Computed values

- AlCV2 (P6_3/mmc), vacancy-mediated Pd diffusion, substitutional on the Al site, paired with V_Al: DFT (r2SCAN) Pd magnetic moment in the lowest-energy configuration 0 Bohr magnetons, ground-state relaxation volume 1.3 Å³, minimum Pd-V distance in the ground state 2.75 angstrom, minimum Pd-Al distance in the ground state 2.78 angstrom
- Zr (P6_3/mmc), interstitial Pd atom: DFT (r2SCAN) magnetic moment on the Pd atom 0 Bohr magnetons, V_rel 17.2 Å³, shortest palladium-zirconium distance 2.52 angstrom